First-principles data

Sr<sub>2</sub>Ca<sub>2</sub>Sb<sub>2</sub>O (space group I4/mmm); r2SCAN+rVV10; m<sub>e</sub>* in the ab plane 0.17 m_e; electron effective mass m<sub>e</sub>* along the c direction 1.0 m_e
Ti<sub>3</sub>Ga (space group I4/mmm); r²SCAN; unscreened Drude plasma frequency ħω_p 2.49 eV; lowest-energy plasmon 16.55 eV; solar absorptance of an opaque sample 42 %; visible transmittance T<sub>vis</sub> at a film thickness of 10 nm 18 %; interband ε<sub>2</sub> averaged over 800–2500 nm 39
ZrRu<sub>6</sub>Ga<sub>5</sub> (space group Cmmm); r²SCAN; incompressibility 216 GPa
Ta<sub>3</sub>W<sub>13</sub> (space group Amm2); r²SCAN; mean net atomic charge of Ta from Bader analysis 0.70 e; mean net atomic charge of W from Bader analysis -0.16 e
Rb<sub>4</sub>LiPa<sub>3</sub>S<sub>8</sub> (space group R-3m); r2SCAN+rVV10; theoretical bandgap 0.00 eV
CdB<sub>5</sub>O<sub>7</sub>F<sub>3</sub> (space group Cmc2<sub>1</sub>); r2SCAN shifted to the HSE06 gap; n<sub>a</sub>(589 nm) 1.60; n (E ∥ b, λ = 589 nm) 1.54; refractive index for 589 nm light polarised parallel to the c-axis 1.58
Nb<sub>2</sub>VRu<sub>3</sub> (space group P4/mmm); r²SCAN; unscreened Drude plasma frequency ħω_p 4.82 eV; minimum principal-axis bare plasma energy ħω_p,min 3.45 eV; lowest-energy plasmon 10.49 eV; solar absorptance of an opaque sample 35 %; visible transmittance T<sub>vis</sub> at a film thickness of 10 nm 11 %; width of the hyperbolic region 0.00 eV
CoNiZnGa (space group F-43m); r²SCAN; Co 3d PDOS per atom integrated over occupied states 8.0; cobalt 3d band centre (filled states only, Fermi level at zero) -1.98 eV; Ni 3d PDOS per atom integrated over occupied states 9.0; nickel 3d band centre (filled states only, Fermi level at zero) -2.00 eV; Zn 3d PDOS per atom integrated over occupied states 9.9; zinc 3d band centre (filled states only, Fermi level at zero) -7.52 eV
FeAsSe (space group P2<sub>1</sub>); r²SCAN; mean net atomic charge of Fe from Bader analysis 0.44 e; mean net atomic charge of As from Bader analysis -0.04 e; mean net atomic charge of Se from Bader analysis -0.40 e
Chevrel-phase SrMo<sub>6</sub>S<sub>8</sub>; r²SCAN; orbital-resolved DOS at E<sub>F</sub> for Sr 4d (eV⁻¹ per Sr atom) 0.072; orbital-resolved DOS at E<sub>F</sub> for Mo 4d (eV⁻¹ per Mo atom) 0.61; orbital-resolved DOS at E<sub>F</sub> for S 3p (eV⁻¹ per S atom) 0.18
RhPt<sub>6</sub>Al (space group P4/mmm); r²SCAN; nearest-neighbour bond length d(Pt–Al) 2.74 Å; NN Pt–Pt separation 2.74 Å; nearest-neighbour bond length d(Rh–Pt) 2.76 Å
Ca<sub>2</sub>Rh<sub>2</sub>CuSi<sub>3</sub> (space group Amm2); r²SCAN; EFG V<sub>zz</sub> (Cu) 6.70 ×10²¹ V/m²; Cu quadrupolar asymmetry parameter η<sub>Q</sub> 0.79; unsigned quadrupole coupling constant (QCC) of Cu 35.6 MHz; frequency of the uppermost Cu NQR line 19.6 MHz
BiCdI (space group P2<sub>1</sub>/m); r2SCAN+rVV10 shifted to the HSE06 gap; theoretical absorption threshold measured from the band-gap energy 0.40 eV; direct absorption onset at α = 10 μm⁻¹ 2.02 eV; optical absorption coefficient for vertical transitions at a wavelength of 589 nm 19 per μm; theoretical maximum power conversion efficiency of a 0.5 μm thick solar cell from direct absorption 22.8 %
Cs2OsO2Br4 (space group I4/mmm); HSE; theoretical minimum direct band gap 2.81 eV; theoretical E<sub>gap</sub> with SO coupling 2.80 eV; theoretical direct band gap with SOC 2.80 eV
PdPt<sub>2</sub>Au (space group R-3m); r²SCAN; nearest-neighbour bond length d(Pd–Pt) 2.78 Å; NN Au–Au separation 2.79 Å
K<sub>3</sub>Na<sub>2</sub>ZnF<sub>9</sub> (space group P-3m1); r²SCAN; E<sub>form</sub> -2.52 eV atom⁻¹